First-principles data

Ir(111)/Si-terminated 3C-SiC(111) coincidence interface containing Zn, 1 solute per 0.77 nm², 4:3 surface unit cell match, twist angle 30°, SiC strain 1.9% and 1.9% by r2SCAN (remark: this method missed its lab check; an idealized interface, with no sites tried inside the SiC; the conductor would break within itself first) → Rice-Wang strengthening energy per solute atom (positive = strengthening, negative = embrittling), solute remaining on the Ir surface -0.10 eV, W_sep(segregated) − W_sep(clean), solute on the Ir free surface -0.02 J/m^2
Ta4N5 in I4/m, tetragonal, migration of the O interstitial, along the fastest direction [001], p(O2) = 1 bar, assuming a dilute solution and no compound formation by r2SCAN+rVV10 + harmonic transition-state theory on rescaled r2SCAN geometries and vibrations (remark: not checked against measurements) → log10 permeability in atoms/(m·s) at 100 °C -17.9, log10 permeability in atoms/(m·s) at 400 °C -2.1, log10 permeability in atoms/(m·s) at 800 °C 5.3
Ge–H bond scission by HF2⁻(aq) in the SiGe model cluster Ge(GeH3)(SiH3)2–H, explicit solvation by 3 extra waters, 1 molar etchant, direct channel, not via an adduct by ωB97M-V/C-PCM//B3LYP-D4 (remark: this method missed its lab check) → G(reactant complex) − G(separated reactants) at 25 °C 41.8 kJ mol⁻¹, Gibbs free energy of activation for Ge–F bond formation, Ge–H bond cleavage and H transfer at 25 °C relative to the separated reactants 142.3 kJ mol⁻¹, free energy of the product complex with respect to the isolated reactants at 25 °C 31.1 kJ mol⁻¹
polar o-ZrO2 with 3.12% of the cations replaced by Be and 1.56% of the O sites left vacant as compensation, (001) epitaxial film, biaxial strain of 0%, alloy modelled by one Zr31BeO63 SQS, spatially uniform switching where the spacer layers turn polar and the polar layers turn into spacers by HSE06 on r2SCAN+rVV10 geometries → computed bandgap (at the transition state) 5.57 eV
intermediate of the gas-phase ligand exchange Rh(C2H4)2(acac) + AlCl3 → Rh(C2H4)2Cl + Al(acac)Cl2, singlet, with both the old and the new bonds; acac: acetylacetonate by ωB97X-D3(BJ) → ΔS with respect to the free reactants at 298 K and 1 bar -174.1 J/(mol K), q_Hirshfeld (first reactant fragment) 0.35 e
bare buckled-dimer Ge(100)-p(2×2) surface, gain peak (mostly the symmetric C-H stretch of CH3 bonded to N) in the infrared difference spectrum (after less before, reacting groups only, field normal to the surface, 20 cm-1 line width) of the step SiMe3(NMe2) → SiMe3* + NMe2*, cell area 1.3 nm² by r2SCAN+rVV10 (remark: not checked against measurements; the product may have lower forms) → increase in infrared intensity per cell (equivalent single line of the same height) 8.6 km/mol
reaction Al(CH3)(Cp)* → Al(Cp)* + CH3* on Al/Cu-terminated θ-CuAl2(101) by rev-vdW-DF2 → breaking Al-C bond distance at the TS 2.12 Å, abs(ν_imag) at the TS, rigid slab 46 cm^-1, transition-state net Bader charge of the adsorbate 0.23 e, ZPVE correction to the forward barrier height -0.01 eV
Rh in Fm-3m, cubic, random distribution of Re on the Rh sublattice, mean over directions with stationary atoms, 12.0 defects for every 100 sites of the host lattice by r2SCAN + Kubo-Greenwood on PBEsol geometries → residual resistivity ρ0 20.4 uOhm cm, residual electrical resistivity normalized by defect concentration 1.7 μΩ cm per % of sites
dissociation of adsorbed HCHO into adsorbed HCO and H on CH2CHCH2-precovered Ru(0001) (2.9 CH2CHCH2 per nm²), surface cell area 1.02 nm² by r2SCAN+rVV10//rev-vdW-DF2 (remark: not checked against measurements; an adsorbed state may be short-lived) → reaction energy at infinite separation of the adsorbed species -0.41 eV
a-In-Ga-O (In:Ga = 3:1) containing an O_i defect by HSE06 (relaxed in HSE06) (remark: a learned potential made the glass; not checked against measurements; it may sooner change its charge at most sites; a lower hop is often missed) → standard deviation over sites of the lowest single-hop barrier (charge 0, the O-O bond passes to another pair of O) 0.14 eV
hydroxylated monoclinic HfO2(001), with 7.6 bridging OH per nm², surface Hf atom (bonded to 6 O, and to Cl of the adsorbate; 1.1 Å below the adsorbate-free surface's top heavy atom) beside the adsorbed product of the step O-H* + AlCl3 → O-AlCl2* + HCl, coverage 0.95 per nm² by HSE06 ΔSCF on r2SCAN+rVV10 geometries (remark: its lab check passed, but had no case like this; its calibration, in a metal, may not carry over; the product may have lower forms; less sure for a transition metal in a compound) → Hf 4f7/2 binding energy (referenced to the vacuum level of the adsorbate-free surface, calibrated to one measured line) 21.40 eV
(0001) surface of AlN with three fluorine atoms for every four outermost aluminum atoms, Cl atom (bonded to Al of the surface) of reacted SiMe3Cl (split into C3H9Si (on F) and Cl (on Al)), surface coverage 1.00 nm⁻² by HSE06 ΔSCF on r2SCAN+rVV10 geometries (remark: its lab check passed, but had no case like this; the slab has an unscreened polarization field; the slab's own field lowers the top's lines by roughly 0.55 eV against the substrate's; other products may be lower) → Cl 2p3/2 binding energy (referenced to the vacuum level of the adsorbate-free surface, calibrated to one measured line) 204.71 eV
bare Mo(110) surface, surface Mo atom (bonded to 10 Mo, and to 2 O of the adsorbate; 0.1 Å above the adsorbate-free surface's top heavy atom) beside intact adsorbed SO2, surface coverage 0.89 nm⁻² by r2SCAN on r2SCAN+rVV10 geometries (remark: at best metastable, as a reacted form is lower) → Bader atomic charge q(Mo) in the electronic ground state 0.36 e, atoms-in-molecules (AIM) charge on Mo with the core vacancy present and its charge counted -0.05 e
amorphous InGaZnO4, Ga atom (neighbours O at 1.79, 1.83, 1.85 and 1.89 Å; nearest metal Ga at 2.90 Å; 4.58 Å from the defect) at an O vacancy holding one H (charge 0; as H on metal; the missing O was bonded to 1 Ga and 2 Zn; nearest metals Zn at 1.8 Å, Ga at 1.9 Å, Zn at 2.0 Å, Zn at 2.7 Å and Zn at 3.3 Å) by r2SCAN (remark: a learned potential made the glass; it may ionize in a larger cell; this form is never the stable one in HSE06) → l = 0 component of the spin population in the atom's PAW augmentation sphere 0.007 electrons, np↑ − np↓ within the atomic PAW sphere 0.005 electrons, local d spin magnetization in the PAW sphere 0.001 electrons
wurtzite BeO in P63mc, hexagonal, Ir_Be by r2SCAN with HSE06 band edges → ZPL (e⁻ capture at q = +1) 5.51 eV, dFC (electron capture, initial charge state +1) 1.72 eV, mean energy of the phonons coupled to electron capture by a center of charge +1 81 meV, HR factor S, lower limit (e⁻ capture, charge state +1) 21.4, classical barrier for nonradiative electron capture in the +1 charge state 2.09 eV, full width at half maximum of the emission band at 300 K for electron capture at charge +1 0.92 eV
a-In–Ga–Zn–O with cation ratio In:Ga:Zn = 1:2:1, In atom (neighbours O at 2.08, 2.20, 2.23 and 2.31 Å; nearest metal Ga at 2.91 Å; 1.47 Å from the defect) with the most spin in its sphere at an O vacancy with one H 3.8 Å away (charge 0; as H on metal; the missing O was bonded to 1 In and 2 Ga; the metals nearest to the vacant site are In at 1.5 Å, Ga at 1.8 Å, Zn at 2.3 Å, Ga at 2.8 Å and Zn at 3.7 Å) by HSE06 on r2SCAN geometries (remark: a learned potential made the glass; this form is never the stable one in HSE06) → l = 0 component of the spin population in the atom's PAW augmentation sphere 0.116 electrons, np↑ − np↓ within the atomic PAW sphere 0.076 electrons, local d spin magnetization in the PAW sphere 0.008 electrons
gas-phase dissociative ionization e⁻ + MgCp(tBu) → MgCp⁺ + tBu + 2 e⁻ by ωB97M-V//ωB97X-D3(BJ) (remark: not checked against measurements) → thermodynamic threshold energy at 0 K 8.63 eV
a-In–Ga–Zn–O with cation ratio In:Ga:Zn = 2:1:1, O atom (of a hydroxyl; neighbours Ga at 1.91 Å (which has 5 O), Zn at 2.15 Å (4 O); H at 0.977 Å; 0.98 Å from the defect) at interstitial H (charge -1; as a hydroxyl; nearest metals Ga at 2.4 Å, In at 2.5 Å, Ga at 2.7 Å, Zn at 2.7 Å and In at 2.7 Å) by r2SCAN (remark: such values missed their lab check; a learned potential made the glass; metals trap two of the electrons, and in HSE06 such forms are almost never as stable as charge +1; includes a lasting rearrangement of the glass) → ¹⁷O quadrupolar coupling constant C_Q -5.39 MHz, η (EFG) 0.70
amorphous indium gallium oxide with an atomic In:Ga ratio of 1:2, In atom (with a share of the trapped electrons; neighbours O at 2.15, 2.23, 2.25 and 2.31 Å; nearest metal Ga at 2.74 Å; 1.59 Å from the defect) at an O vacancy (charge 0; the missing O was bonded to 1 In and 2 Ga; nearest metals In at 1.6 Å, Ga at 1.7 Å, Ga at 2.4 Å, Ga at 3.2 Å and Ga at 3.7 Å) by HSE06 on r2SCAN geometries (remark: such values missed their lab check, which had only other elements; a learned potential made the glass) → QCC C_Q for In-115 248 MHz, η (EFG) 0.44
IrO2 in P42/mnm, tetragonal, migration of the He interstitial, maximum over directions, along [001], 1 bar of helium, treated as a dilute solid solution with no compound phases by PBEsol + harmonic transition-state theory on rescaled r2SCAN geometries and vibrations (remark: not checked against measurements; rough, as the barrier is comparable to kT) → log10 permeability in atoms/(m·s) at 100 °C -13.0, log10 permeability in atoms/(m·s) at 400 °C -0.2, log10 permeability in atoms/(m·s) at 800 °C 5.8
single O atom inserted into amorphous Ti42Si8N50, in one cell, at the most stable site, with nearby atoms Si 1.64, Ti 2.10, Ti 2.21 Å away by r2SCAN (remark: a most stable site has a host atom moved to another place, and a lower one may have been missed; a learned potential made the glass) → QTAIM charge on O -1.53 e, approx. partial volume V_O 4.9 Å3, largest single-atom displacement in the host matrix (species: N) 3.00 Å
the reaction Al(C2H5)3* → Al(C2H5)2* + C2H5* on Al-terminated RuAl(100) precovered with 2.5 (EtCp) per nm², 1.61 nm² cell by RPBE//rev-vdW-DF2 (remark: the barrier may be far too high, as the path may not begin at the reactant's lowest pose; the layer rearranges into a higher form than its reference, and a lower one may exist; the search may have missed a lower arrangement of the layer; no saddle, and the path may rise further; the reactant is unbound in this method, so this means little) → E_max(proposed path) − E(adsorbed reactant) 1.51 eV
TaN in P-6m2, hexagonal, migration of the I interstitial, stable site: I in place of N, N pushed out, fastest path inside the (001) plane, 1 bar partial pressure of I2, dilute, no compound forming by PBEsol + harmonic transition-state theory on rescaled r2SCAN geometries and vibrations (remark: not checked against measurements; the small cell strains the interstitial, raising its energy; the small cell strains the saddle, raising its energy; one saddle of the network is mostly a move of host atoms, with an assumed prefactor; a lower path may have been missed) → log10 permeability in atoms/(m·s) at 100 °C -263.7, log10 permeability in atoms/(m·s) at 400 °C -138.6, log10 permeability in atoms/(m·s) at 800 °C -80.6
amorphous Ga2O3 (a-Ga2O3), O atom (bonded to 3 Ga; 3.61 Å from the defect) (the higher in coupling of 2 such) at interstitial H (charge -1; as a hydroxyl; nearest metals Ga at 2.4 Å, Ga at 2.6 Å, Ga at 3.0 Å, Ga at 3.4 Å and Ga at 3.4 Å) by r2SCAN (remark: such values missed their lab check; a learned potential made the glass; metals trap two of the electrons; includes a lasting rearrangement of the glass) → ¹⁷O quadrupolar coupling constant C_Q 5.93 MHz, η (EFG) 0.20
SiHCH2CHCH2 adsorbed on Ni/Si-terminated NiSi(010) (axes b < a < c) by rev-vdW-DF2 → q_Bader(ads) -0.99 e, change in work function due to adsorption of one adsorbate per 1.16 nm² -0.38 eV, highest harmonic wavenumber of the adsorbate 2978 cm^-1
Sb_Ti-doped TiO2 anatase (I41/amd) at 1.56% Ti-site occupancy (4.6×10^20 cm^-3), neutral dopants in a periodic supercell, undoped r2SCAN lattice parameters, without SOC by LAK on r2SCAN geometries (remark: not checked against measurements) → EF − E_CBM 0.200 eV
amorphous gallium zinc oxide with an atomic Ga:Zn ratio of 1:1, O atom (neighbours Ga at 1.84 Å (which has 4 O), Zn at 1.89 Å (4 O), Zn at 2.07 Å (4 O)), sample 7, generated by quenching, no defect introduced, smeared by 1 eV, energy axis anchored to the peak position measured for ZnO by r2SCAN with a full core hole (remark: such values missed their lab check; a learned potential made the glass) → O K-edge onset energy (σ = 0.25 Mb) 532.17 eV, absorption-weighted mean photon energy ⟨E⟩ at the O K edge from 528 to 548 eV 538.42 eV, O K-edge XAS peak position (1st of 4 peaks) 533.8 eV, O K-edge XAS peak position (peak 2 of 4) 535.2 eV, position of the 3rd of 4 oxygen K-edge X-ray absorption peaks 538.0 eV, position of the 4th of 4 absorption peaks at the O K edge 545.3 eV
one Si atom on free-standing graphene with a C6-ring vacancy, atom at the site where it lands by r2SCAN+rVV10 (remark: the spin state depends on the k-mesh) → total spin moment Ms 2 μB, size of the largest atomic magnetic moment antiparallel to the main moment, integrated over its PAW sphere 0.56 μB, largest per-atom magnetic moment, absolute size within its PAW sphere 0.57 μB
hydroxylated monoclinic ZrO2(001), with 7.5 bridging OH per nm², band of the O-H stretch of hydrogen-bonded OH bonded to two Zr (3 modes per cell) at the reacting site before the step O-H* + MoO2Cl2 → O-MoO2Cl* + HCl, 1.1 nm² cell by r2SCAN+rVV10 (remark: such values missed their lab check in r2SCAN+rVV10) → ω_harm (intensity-weighted mean) 3541 cm^-1, ω_harm (D in place of H) 2577 cm^-1
zero-bias junction of w-Ga0.67Sc0.33N(0001) with N-terminated VN(111) on both sides, ferroelectric: 8 cation layers, single domain, ordering: zigzag minority-cation chains, electrodes: rock-salt VN strained to the ferroelectric, interfaces: abrupt by PBEsol with a finer k-mesh on r2SCAN+rVV10 geometries (remark: the same calculation in r2SCAN+rVV10 missed its lab check; an electrode reconstructed; includes any change in the interface's bonding) → change in electron Schottky barrier height on polarization reversal (P away from minus toward the electrode) 0.34 eV
SiO2/Si(001) stack compressed biaxially by 1.5%, interstitial H (charge -1; 5.1 Å into the amorphous SiO2 from the interface; nearest its centre are H at 0.0 Å, Si at 1.5 Å and O at 2.3 Å) in a stack by PBEsol on HSE06 geometries (remark: atoms' shifts narrowly missed their lab check; one small model of the interface) → defect-induced initial-state Si 2p core-level shift for one atom 2.9 Å from the defect center -0.69 eV, defect-induced ΔEB(Si 2p) (initial state, averaged over 2 atoms 3.0 Å from the defect center) -1.17 eV, defect-induced initial-state O 1s core-level shift for one atom 3.1 Å from the defect center -0.67 eV, initial-state O 1s BE shift due to the defect for the atom with the 3rd highest of 3 distinct values 3.2 Å from its center -2.05 eV, defect-induced O 1s core-level binding energy shift (initial-state approximation, single atom at 3.2 Å from the defect centre, 2nd highest in value of 3 groups there) -0.83 eV, initial-state ΔBE(O 1s) due to the defect (single atom, highest ΔBE of 3 site types 3.2 Å from defect center) -0.73 eV
Nb4N3 in I4/mmm, Cd on Nb's site, the lowest of the inequivalent sites by optB86b-vdW on r2SCAN geometries (remark: not checked against measurements) → dissolution energy of Cd with elemental bulk Cd and Nb as reference states 3.42 eV